Simulation summary

product complex (PC) of the gas-phase protolysis reaction Nb(N(CH₃)₂)5 + CH₃OH → Nb(N(CH₃)₂)4(CH₃O) + HN(CH₃)₂, S = 0 | r2SCAN-D4//ωB97X-D3(BJ) (remark: not checked against measurements) | H_rel (298 K, separated reactants as zero): -103.0 kJ mol⁻¹
H₂O* + I* -> HI* + OH* step on the Al-terminated NiAl(100) slab | r2SCAN+rVV10//rev-vdW-DF2 (remark: not checked against measurements) | ΔE of reaction with adsorbates at infinite separation: 1.06 eV
hydroxylated wz-ZnO(0001) (5.6 μ-OH nm⁻²), Sn atom (in C8H21N2Sn; bonded to 2 N and C, and to 2 O of the surface) of the adsorbed product of the step O-H* + Sn(tBu)(NMe2)3 → O-Sn(tBu)(NMe2)2* + HNMe2, adsorption density 0.92 nm⁻² | r2SCAN+rVV10 (remark: the slab has an unscreened polarization field; the product may have lower forms) | interatomic distance between bonded Sn and N atoms: 2.20 Å | interatomic distance between bonded Sn and C atoms: 2.21 Å | shortest Sn–O_surf bond distance: 1.98 Å | longest Sn–O bond length to the surface: 2.19 Å | z coordinate relative to the highest non-hydrogen atom of the slab without adsorbate: 1.4 Å
one F atom on free-standing monolayer 1H-MoS₂ with a double S vacancy spanning both faces at minimum separation | transition-state theory on HSE06-D3(BJ) on r2SCAN+rVV10 geometries (remark: not checked against measurements; bonds of the sheet break open; only between two bound sites, not for getting free; leaving the opening costs more; rough, by a factor of ten or more; no tunnelling) | decimal logarithm of the 25 °C crossing rate in s⁻¹ over the through-sheet barrier from the as-landed state: -15.0 | decimal logarithm of the 400 °C crossing rate in s⁻¹ over the through-sheet barrier from the as-landed state: 0.5
gaseous In(MeCp), name: (methylcyclopentadienyl)indium | binary-encounter-Bethe (BEB) theory on G0W0 levels//ωB97X-D3(BJ) (remark: not checked against measurements) | σ_ion (total, electron impact, 70 eV): 20.0 Å² | σ_ion (total, electron impact, 100 eV): 19.3 Å² | σ_ion (total, electron impact, 200 eV): 15.3 Å² | σ_ion (total, electron impact, 500 eV): 9.03 Å² | σ_ion (total, electron impact, 1000 eV): 5.51 Å²
cubic Y2O3 in Ia-3, Ge on Y's site next to Zr on Y's site, in its lowest form at each charge | DD-r2SCAN (remark: not checked against measurements) | P_min (q = 0), lowest principal value of the elastic dipole tensor P_ij (P > 0 for expansion): -8.1 eV | second-largest principal component of the elastic dipole tensor for charge state 0 (positive if the defect expands the lattice): -1.4 eV | largest eigenvalue of the defect force-dipole tensor at charge 0 (positive when the defect expands the lattice): 0.1 eV
zinc-blende GaP in No. 216, O_{P}–Te_{P} center, charge +1, spin 1/2, about C1 symmetry, nucleus: P with 4 Ga at 2.34 to 2.36 Å, 2.36 Å from the atom with the most spin | HSE06 (remark: this charge is never the stable one; the isotropic part lacks core polarization) | smallest-magnitude principal value of the ³¹P hyperfine tensor: 61.6 MHz | intermediate-magnitude principal value of the ³¹P hyperfine tensor: 65.1 MHz | strongest principal phosphorus-31 hyperfine coupling: 103 MHz
ZrHfO₄ in No. 7, Ga_{Hf}–V_{O} center, at an O site coordinated by 2 Hf and 1 Zr (mean distance 2.11 Å), magnetic moment 0 μB in charge state +1 and 1 μB in charge state 0, metastable configuration in charge state +1 | r2SCAN (remark: one charge is never the lowest (negative U); the host also self-traps holes; such barriers missed their lab check, and real ones can be far lower) | ΔE_b for hole capture, q = 0 (classical, from potential energy curves along the configuration coordinate): 0.72 eV | nonradiative hole capture barrier in the Marcus approximation, charge state 0 before capture: 0.83 eV